Simulation summary

formula  system  method  remark  result
(101) surface of α-cristobalite SiO₂ with 4.9 Q³ silanols/nm²  band of the Si-O stretch of OH bonded to Si (mixed with the bend of OH bonded to Si; motion of the slab's own bonds; the lower in wavenumber of 2 such; 2 modes per cell) at the reacting site after the step O-HfBr3* + H2O → O-HfBr2(OH)* + HBr (earlier: HfBr4 binds at O-H and loses Br as HBr), cell area 1.6 nm²  rev-vdW-DF2  such values missed their lab check in r2SCAN+rVV10; the product may have lower forms  intensity-weighted mean harmonic frequency 875 cm-1
H-passivated Si(100)-2×1 surface made up of H–Si–Si–H dimers  band of the symmetric C-H stretch of CH3 bonded to O (one mode per cell) at the reacting site after the step Si-H* + Hf(MeCp)2Me(OMe) → Si-Hf(MeCp)2(OMe)* + CH4, cell area 1.2 nm²  GGA-PBEsol  the product may have lower forms  harmonic vibrational wavenumber ν̃ 2875 cm-1
ruthenium(0001) carrying a quarter monolayer of oxygen in hcp hollows, (2×2)  band of the rock of CH3 bonded to Al (mixed with the rock of CH3 bonded to Al and Ru; Al-C stretch of CH3 bonded to Al; the higher in wavenumber of 2 such; one mode per cell) at the reacting site after the step AlMe3 → AlMe2* + Me*, cell area 1.0 nm²  rev-vdW-DF2  such values missed their lab check in r2SCAN+rVV10; the product may have lower forms  harmonic vibrational wavenumber ν̃ 686 cm-1
β-Si₃N₄(0001) surface terminated with 6.0 NH₂ and 6.0 NH per nm²  band of the bend of NH bonded to two Si (the lower in wavenumber of 2 such; one mode per cell) at the reacting site after the step N-H* + N-Hf(NH2)3* → (N)2Hf(NH2)2* + NH3 (earlier: HfCl4 binds at N-H and loses Cl as HCl, then NH3 replaces the grafted group's Cl with NH2, releasing HCl (three times)), cell area 1.5 nm²  r2SCAN+rVV10  such values missed their lab check in r2SCAN+rVV10; the product may have lower forms; less sure, as it couples to atoms that were held  harmonic vibrational wavenumber ν̃ 703 cm-1
hydroxylated m-HfO₂(-111) (2.3 terminal OH and 2.3 μ-OH per nm²)  band of the bend of OH bonded to two Hf (the highest in wavenumber of 4 such; one mode per cell) at the reacting site after the step O-H* + SiH3(NSi2H6) → O-SiH3* + disilazane, cell area 1.3 nm²  GGA-PBEsol  such values missed their lab check in r2SCAN+rVV10; the product may have lower forms  harmonic vibrational wavenumber ν̃ 1106 cm-1
hydroxylated α-Al₂O₃(0001) (15.3 bridging OH/nm²)  band of the C-O stretch of CO bonded to Ru (the lower in wavenumber of 2 such; one mode per cell) at the reacting site after the step Ru(dmbd)(CO)3 → Ru(dmbd)(CO)2* + CO (dmbd = 2,3-dimethylbutadiene), cell area 1.4 nm²  GGA-PBEsol  such values missed their lab check in r2SCAN+rVV10; the product may have lower forms  harmonic vibrational wavenumber ν̃ 1940 cm-1